Simulation summary

formula  case  functional  remark  result
non-crystalline HfO2 with 6.7 surface OH groups per square nanometer  iodoethane adsorbed, 1.19 nm² periodic slab model  transition-state theory on rev-vdW-DF2//r²SCAN+rVV10  not checked against measurements; one patch of a glass that a learned potential made  Arrhenius parameter Ea of molecular desorption at 250 °C 0.60 eV; log10(k_des/s⁻¹) for molecular desorption at 150 °C 9.1; log10(k_des/s⁻¹) for molecular desorption at 250 °C 10.5; log10(k_des/s⁻¹) for molecular desorption at 350 °C 11.4; log10(k_des/s⁻¹) for molecular desorption at 450 °C 12.0
AlN(0001) with θ(NH2) = 0.75 and θ(NH3) = 0.25 per top-layer Al atom  trimethoxy(propyl)silane adsorbed, 1.00 nm² periodic slab model  transition-state theory on ωB97M-V//r²SCAN+rVV10  not checked against measurements; the polar slab has an unscreened field  Arrhenius parameter Ea of molecular desorption at 250 °C 0.81 eV; log10(k_des/s⁻¹) for molecular desorption at 150 °C 8.6; log10(k_des/s⁻¹) for molecular desorption at 250 °C 10.4; log10(k_des/s⁻¹) for molecular desorption at 350 °C 11.7; log10(k_des/s⁻¹) for molecular desorption at 450 °C 12.5
clean tungsten (110) surface  HfCl4 adsorbed on a full inhibitor layer of CF3COOH (bound by CF3COOH → C2OF3* + O* + ½ H2; 3.4 per nm²), less one molecule per cell,, 1.48 nm² periodic slab model  transition-state theory on rev-vdW-DF2//r²SCAN+rVV10  not checked against measurements; with estimated vibrations  Arrhenius parameter Ea of molecular desorption at 250 °C 1.08 eV; log10(k_des/s⁻¹) for molecular desorption at 150 °C 5.4; log10(k_des/s⁻¹) for molecular desorption at 250 °C 7.9; log10(k_des/s⁻¹) for molecular desorption at 350 °C 9.6
non-crystalline Al2O3 with 7.2 surface OH groups per square nanometer  chlorotrimethylsilane adsorbed, 1.11 nm² periodic slab model  transition-state theory on rev-vdW-DF2//r²SCAN+rVV10  not checked against measurements; one patch of a glass that a learned potential made; the slab has a lower form  Arrhenius parameter Ea of molecular desorption at 250 °C 0.55 eV; log10(k_des/s⁻¹) for molecular desorption at 150 °C 9.9; log10(k_des/s⁻¹) for molecular desorption at 250 °C 11.2; log10(k_des/s⁻¹) for molecular desorption at 350 °C 12.0; log10(k_des/s⁻¹) for molecular desorption at 450 °C 12.6
non-crystalline Si3N4 with 4.3 surface NH2 and 4.3 surface NH per square nanometer  bis(ethylcyclopentadienyl)ruthenium adsorbed on a full inhibitor layer of benzotriazole (bound by benzotriazole + NH2* → C6H4N3* + NH3; 3.4 per nm²), 1.16 nm² periodic slab model  transition-state theory on optB88-vdW//r²SCAN+rVV10  not checked against measurements; one patch of a glass that a learned potential made; the slab has a lower form; with estimated vibrations  Arrhenius parameter Ea of molecular desorption at 250 °C 0.82 eV; log10(k_des/s⁻¹) for molecular desorption at 150 °C 8.4; log10(k_des/s⁻¹) for molecular desorption at 250 °C 10.3; log10(k_des/s⁻¹) for molecular desorption at 350 °C 11.6
non-crystalline SiO2 with 4.1 surface OH groups per square nanometer  tris(dimethylamino)silane adsorbed, 1.45 nm² periodic slab model  transition-state theory on ωB97M-V//r²SCAN+rVV10  not checked against measurements; one patch of a glass that a learned potential made; the slab has a lower form  Arrhenius parameter Ea of molecular desorption at 250 °C 1.13 eV; log10(k_des/s⁻¹) for molecular desorption at 150 °C 6.4; log10(k_des/s⁻¹) for molecular desorption at 250 °C 9.0; log10(k_des/s⁻¹) for molecular desorption at 350 °C 10.7; log10(k_des/s⁻¹) for molecular desorption at 450 °C 11.9
clean ruthenium (0001) surface  tetrakis(dimethylamido)hafnium adsorbed on a full inhibitor layer of 1,2,4-triazole (bound by triazole → C2H3N3*; 3.8 per nm²), 1.57 nm² periodic slab model  transition-state theory on rev-vdW-DF2//r²SCAN+rVV10  not checked against measurements; with estimated vibrations  Arrhenius parameter Ea of molecular desorption at 250 °C 0.64 eV; log10(k_des/s⁻¹) for molecular desorption at 150 °C 11.4; log10(k_des/s⁻¹) for molecular desorption at 250 °C 12.9
non-crystalline TiO2 with 4.1 surface OH groups per square nanometer  tricarbonyl(trimethylenemethane)ruthenium adsorbed on a full inhibitor layer of aniline (bound by aniline + OH* → C6H6N* + H2O; 2.7 per nm²), 1.46 nm² periodic slab model  transition-state theory on optB88-vdW//r²SCAN+rVV10  not checked against measurements; one patch of a glass that a learned potential made; with estimated vibrations  Arrhenius parameter Ea of molecular desorption at 250 °C 0.98 eV; log10(k_des/s⁻¹) for molecular desorption at 150 °C 5.9; log10(k_des/s⁻¹) for molecular desorption at 250 °C 8.2; log10(k_des/s⁻¹) for molecular desorption at 350 °C 9.7